First-principles data

Ga6Se3Te2S, neutral Te-on-Se antisite (site 1 of 2) in a sheet, 36-atom cell by DFT-PBEsol (remark: doubtful) => conduction band minimum below the vacuum level 3.8 eV
InGa₂PAs₂ (112̄0) surface [P3m1], 6.1 Å thin film by DFT (r2SCAN) => conduction band minimum below the vacuum level 4.7 eV
Ga₂AlN₃ (112̄0) surface [P3m1], 6.3 Å thin film by DFT-PBEsol => conduction band minimum below the vacuum level 3.9 eV
Hf₃ZrS₄Se₄ [P3m1], ultrathin sheet, 1L by PBE+D3(BJ) => conduction band minimum below the vacuum level 5.1 eV